Computed values

Crystal; Symmetry; Case; Method; Remark; Result
Si0.5Ge0.5(100) with OH on each dimer's Si and H on its Ge, on alternate sides of the row, with adsorbed WCl5; -; molecular adsorption, coverage 0.82 nm⁻²; HSE06-D3//r2SCAN+rVV10; "not checked against measurements; the gap nearly closes, so it's sensitive to the cell and method; one random arrangement of the alloy"; adsorption energy (negative if bound) -1.51 eV
amorphous In-Ga-Zn oxide (In:Ga:Zn = 1:4:1); -; "Ga atom (with a share of the trapped electrons; neighbours O at 1.88, 1.95 and 1.95 Å; nearest metal In at 3.01 Å; 1.35 Å from the defect) at an O vacancy (charge 0; the missing O was bonded to 1 In and 2 Ga; nearest metals Ga at 1.3 Å, In at 1.9 Å, Ga at 2.0 Å, Zn at 3.3 Å and Ga at 3.4 Å)"; r2SCAN ΔSCF; "not checked against measurements; a learned potential made the glass"; gallium 2p core-level binding energy minus its mean value in the film without defects -0.44 eV
gaseous AlBr3(OMe2); -; name: tribromo(dimethyl ether)aluminium; binary-encounter-Bethe (BEB) theory on G0W0 levels//ωB97X-D3(BJ); not checked against measurements; electron energy at the ionization cross section maximum 65 eV
gallium arsenide; -; O dopant on an As site paired with a Ga vacancy, μ_tot(q = 0) = 2 μB, μ_tot(q = -1) = 1 μB; DD-r2SCAN; -; "acceptor level (-/0) above E_v 0.22 eV; acceptor level (-/0) below E_c 1.13 eV"
amorphous In-Ga-Zn-O (In:Ga:Zn = 3:1:2); -; "O atom (bonded to 1 In, 1 Ga and 2 Zn; 3.29 Å from the defect) at an O vacancy with one H 4.0 Å away (charge -1; as H on metal; the missing O was bonded to 2 In and 2 Zn; the metals nearest to the vacant site are In at 1.3 Å, In at 1.7 Å, In at 2.8 Å, Zn at 3.8 Å and Ga at 3.8 Å)"; HSE06 on r2SCAN geometries; "such values missed their lab check; a learned potential made the glass; metals trap two of the electrons, and in HSE06 such forms are almost never as stable as charge +1"; C_Q (e²qQ/h) of ¹⁷O 2.96 MHz
near-interface Si dangling bond (three N neighbours) with an extra H, Si3N4 on polar-face GaN; -; 1.0 Å into amorphous Si3N4 from interface 2 (N face, (000-1), of GaN); HISS; "one site in one model; a lower structure may be missing; not checked against measurements"; hydrogen binding energy referenced to the isolated atom in the n-type limit (Fermi energy at the CBM of GaN, positive if favorable) 3.77 eV
splitting of adsorbed SiHCl2 into adsorbed SiCl2 and one hydrogen adatom on the silicon-terminated (210) face of HfSi (axis lengths b < c < a); -; -; r2SCAN+rVV10//rev-vdW-DF2; not checked against measurements; ΔE_r (each adsorbed species calculated separately) 0.26 eV
α-aluminum oxide; R-3c; Al self-interstitial, spin state with total moment 1 μB for defect charge 0 and 0 μB for defect charge -1, metastable form of the defect at charge -1; DD-r2SCAN; -; "mass-weighted displacement ΔQ between charge states 0 and -1 2.20 amu^½ Å; ΔR_max between charge states 0 and -1 0.25 Å"
reaction MoI4(g) + 4/3 Si3H8(g) → MoSi2(s) + 2 SiI2(g) + 16/3 H2(g), per MoI4 consumed; -; -; optB88-vdW//rev-vdW-DF2; this method missed its lab check, putting depositions too far uphill; "ΔE_elec of reaction -0.61 eV; ΔG_rxn (200 °C, each gas at 1 bar) -3.44 eV; ΔG_rxn (300 °C, each gas at 1 bar) -3.97 eV; ΔG_rxn (400 °C, each gas at 1 bar) -4.50 eV"
clean Cu(100) surface; -; "Cl atom (in Cl5Si2; bonded to Si; Cl-Si 2.08 Å) of reacted Si2Cl6 (split into Cl5Si2 (on Cu) and Cl (on Cu)), adsorbed at a surface density of 0.99 × 10¹⁴ per cm²"; r2SCAN+rVV10; other products may be lower; z − z(top heavy atom of the adsorbate-free surface) 2.6 Å
ScCp3 adsorbed on Al/Sc-terminated Al3Sc(111) precovered with 6.9 CH3 per nm²; -; simulation cell of 2.03 nm² in the surface plane; RPBE//rev-vdW-DF2; "the same calculation in rev-vdW-DF2 missed its lab check on clean surfaces; it binds differently on the clean surface"; shift in adsorption energy vs. the clean surface (positive if weaker) 0.58 eV
titanium monosilicide; Pnma; Sc diffusion via vacancies, Ti-site substitution plus Ti vacancy, b < c < a cell convention; RPBE on r2SCAN geometries; not checked against measurements; impurity–vacancy binding energy (positive if attractive) 0.01 eV
hydroxylated bixbyite Y2O3(111), with 3.1 bridging OH per nm²; -; "reaction O-H* + O-Y(MeCp)2* → (O)2Y(MeCp)* + MeCpH (later ligand exchange; following O-H* + Y(MeCp)3 → O-Y(MeCp)2* + MeCpH; the grafted Y is bonded to one O and one OH of the surface), 1.94 nm² cell"; r2SCAN+rVV10; the initial surface has a lower form; ΔZPE of the reaction to the separated products -0.02 eV
a single Pd adatom at a close-packed step of Ni(100); -; -; transition-state theory on RPBE; the same calculation in r2SCAN+rVV10 missed its lab check on barriers; "periphery-diffusion hopping rate per path along the foot of the step at 25 °C 2.5e+07 s⁻¹; periphery-diffusion hopping rate per path along the foot of the step at 100 °C 2.6e+08 s⁻¹; periphery-diffusion hopping rate per path along the foot of the step at 250 °C 3.7e+09 s⁻¹; periphery-diffusion hopping rate per path along the foot of the step at 400 °C 1.6e+10 s⁻¹"
alpha-quartz silica; P3_221; Zr dopant on a Si site paired with the O self-interstitial, μ_tot(q = +1) = 1 μB, μ_tot(q = 0) = 0 μB; HISS + one-dimensional multiphonon theory with HSE06 coupling; "it has rearranged away from the named sites; one vibration describes it poorly; near or past the s-wave limit, so it only shows fast capture; such values missed their lab check badly, and real capture can be far faster"; direct MPE hole capture cross section at 300 K (initial charge 0) 1.6e-14 cm²
Si36O75H6 model of amorphous SiO2 with a 1:6 OH-to-Si ratio; -; reaction Si-OH + HBr → Si-Br + H2O of one molecule with one Si-OH bond, for the bond that gave the lowest TS in the search; rev-vdW-DF2 on r2SCAN+rVV10 geometries; "barely checked against measurements; the glass is a bond-switching model; probably about 0.2 eV too low, to judge by coupled cluster on molecules"; E_act with respect to the molecule's most favorable state next to the bond 0.71 eV
gas-phase ligand substitution of IrCl(CO)3 with SiH3N(CH3)2, giving Ir(N(CH3)2)(CO)3 and releasing SiH3Cl; -; -; ωB97X-D3(BJ); -; "ΔS_rxn at 298 K and 1 bar -21.6 J/(mol K); ΔZPE of reaction 0.5 kJ mol⁻¹"
3C-silicon carbide; F-43m; P dopant on a Si site paired with a C vacancy, 3C polytype, charge 0, spin 1/2, about Cs symmetry, nucleus: Si with 3 C at 1.88 to 1.98 Å, 3.03 Å from the atom with the most spin, mean of 2 alike; DD-PBE0 on HSE06 geometries; the isotropic part lacks core polarization; "²⁹Si Fermi contact term -16.9 MHz; anisotropic HF interaction constant b for ²⁹Si (defined by A∥ = a + 2b) -5.61 MHz"
reaction HCOOH* → COOH* + H* on Ir(111) precovered with 1.9 hfac per nm²; -; 1.61 nm² cell, hfac: hexafluoroacetylacetonate; RPBE//rev-vdW-DF2; the clean surface's cell may differ in width; change in transition-state energy from the clean surface, with both energies relative to the gas 0.28 eV
zircon-type ZrSiO4; -; N dopant on an O site paired with a N dopant on an O site, charge -1, spin 1/2, about C1 symmetry, nucleus: Zr with 7 O at 2.12 to 2.35 Å and 1 N at 2.19 Å, 4.77 Å from the atom with the most spin; HSE06; this charge is never the stable one; "quadrupolar coupling constant of ⁹¹Zr 19.9 MHz; EFG asymmetry (V_xx − V_yy)/V_zz 0.88; site spin magnetisation (Voronoi-cell integration) 0.010 electrons; spin-up minus spin-down s occupation in the atom's PAW sphere 0.002 electrons; integrated p spin density inside the atomic PAW sphere 0.001 electrons; d-projected spin magnetization within the atom's PAW sphere 0.006 electrons"
Ta(110) clean surface; -; reaction Mo(CO)6 → Mo(CO)5* + CO* (dissociative adsorption), 1.23 nm² slab cell; r2SCAN+rVV10; "the saddle covers only a later part of the step; the saddle may be that of another motion"; "Bader partial charge of the reacting tantalum atom at the transition state 0.41 e; Bader partial charge of the reacting molybdenum atom at the transition state 1.25 e; Bader partial charge of the reacting carbon atom at the transition state -0.36 e"
reaction Hf(NH3)CpCl* → Hf(NH2)CpCl* + H* on Hf/N-terminated HfN(100); -; -; harmonic transition-state theory on RPBE//rev-vdW-DF2; the barrier may be too low, as DFT didn't follow the whole path; "log10 k_fwd (s⁻¹) at 200 °C 7.4; log10 k_fwd (s⁻¹) at 300 °C 8.4; log10 k_fwd (s⁻¹) at 400 °C 9.1; log10 of the backward rate constant in site⁻¹ s⁻¹ at 300 °C and unit coverages -8.3"
As vacancy close to the interface between Al2O3 and the As-terminated GaAs(001) surface; -; 3.6 Å into the GaAs from interface 1, the upper As-terminated (001) face of GaAs against Al2O3, at a site bonded to 4 Ga; HISS; "one site in one model; includes a wider rearrangement of the stack; the defect moves or rebonds away from this site; the same calculation in HSE06 missed its lab check"; "effective U for charge state +2 -0.69 eV; effective U for charge state +1 1.19 eV"
AlN(0001) with 3/4 ML of F (1 ML = one per top-layer Al atom); -; "O atom (bonded to Mo, and to Al of the surface; one of 2 alike) of intact adsorbed MoO2Cl2, adsorbed at a surface density of 1.00 × 10¹⁴ per cm²"; r2SCAN ΔSCF on r2SCAN+rVV10 geometries; "not checked against measurements; the slab has an unscreened polarization field; a bond of the surface opens"; "chemical shift ΔE_b of the oxygen 1s binding energy relative to oxygen bonded to molybdenum in MoO2Cl2 vapour 0.25 eV; O 1s BE shift, initial-state part (reference: O bonded to Mo in gas-phase MoO2Cl2) 1.57 eV; final-state effect on the O 1s core-electron binding energy shift from O bonded to Mo in gaseous MoO2Cl2 -1.32 eV"
an adatom of Re on free-standing monolayer 2H-WS2; -; -; HSE06; "the same atoms are lower as another defect; such sites, shapes and spins missed their lab check"; "perpendicular height of the Re atom above the sheet's outermost atomic plane for q = 0 1.26 Å; Bader (QTAIM) charge of the Re atom, q = 0 0.55 e; net magnetic moment from spin at q = -1 2 Bohr magnetons; shortest Re–S interatomic distance at charge -1 2.21 Å; perpendicular height of the Re atom above the sheet's outermost atomic plane for q = -1 1.12 Å; Bader (QTAIM) charge of the Re atom, q = -1 0.48 e"
SiHCl3* dissociation to SiCl3* + H* on the (110) face of Si-terminated Mo3Si carrying 3.0 CO per nm²; -; simulation cell of 1.35 nm² in the surface plane; r2SCAN+rVV10//rev-vdW-DF2; "the same calculation in rev-vdW-DF2 missed its lab check on clean surfaces' barriers; any barrier to entering the layer is left out"; saddle-point energy with respect to the gaseous reactant -0.50 eV
gas-phase dissociative ionization e⁻ + VCl3(OtBu) → VCl2(OtBu) + Cl⁺ + 2 e⁻; -; -; B2GP-PLYP-D3(BJ)//ωB97X-D3(BJ); not checked against measurements; thermochemical onset at 0 K 16.28 eV
baddeleyite-type hafnia; -; Sc dopant on a Hf site paired with an O vacancy, charge 0, spin 1/2, on the O site with 3 Hf at a mean 2.08 Å, about C1 symmetry, nucleus: O with 3 Hf at 2.05 to 2.11 Å, 2.11 Å from the atom with the most spin; PBEsol on HSE06 geometries; -; "isotropic ¹⁷O HFCC -4.12 MHz; anisotropic ¹⁷O hyperfine coupling constant b (A∥ = a + 2b) -2.72 MHz; site spin magnetisation (Voronoi-cell integration) 0.047 electrons"
(001)-oriented polar orthorhombic Hf0.5Zr0.5O2 (space group Pca2_1) between short-circuited (110)-oriented tungsten electrodes; -; 8 cation planes thick, ordered alloy, bcc W strained to fit the film, single domain, polarization counted from cubic fluorite, with Sn in place of all the outermost cations at its top interface, polarized toward the top interface, at the interface that the polarization points toward; r2SCAN+rVV10; "not checked against measurements; an interface reacted; the film reconstructed here"; "number of contacts per unit area between film O and electrode W atoms 21.5 per nm²; d_min(O_film–W_electrode) 2.01 Å; mean contact distance between the film's oxygen and the electrode's tungsten atoms 2.10 Å; number of contacts per unit area between film Sn and electrode W atoms 17.7 per nm²; d_min(Sn_film–W_electrode) 2.81 Å; mean contact distance between the film's tin and the electrode's tungsten atoms 3.15 Å"
bilayer of H-WSTe (S-W-Te from the bottom) in AbA CbC stacking; -; stacking order: bottom → top, anions: uppercase; optB86b-vdW; "not checked against measurements; sensitive to the choice of valence shells"; "ΔE relative to AbA BaB stacking 28.31 meV per unit cell; van der Waals gap (distance between facing atomic planes) 3.361 Å"
amorphous In-Zn oxide (In:Zn = 2:1); -; "O atom (bonded to 4 In; 3.80 Å from the defect) at interstitial H (charge +1; as a hydroxyl; nearest metals In at 2.6 Å, In at 2.6 Å, In at 2.9 Å, In at 3.4 Å and In at 3.5 Å)"; LAK on r2SCAN geometries; "such values missed their lab check; a learned potential made the glass"; C_Q (e²qQ/h) of ¹⁷O -0.58 MHz
O vacancy defect near the interface of an amorphous SiO2 film with a β-Ga2O3(-201) substrate; -; site with 3 Ga nearest neighbours, 0.9 Å into β-Ga2O3 from interface 2; HSE06; one site in one model; "net spin moment, q = 0 0.00 Bohr magnetons; d(Ga–Ga), shortest across the vacancy in the 0 charge state 2.61 Å"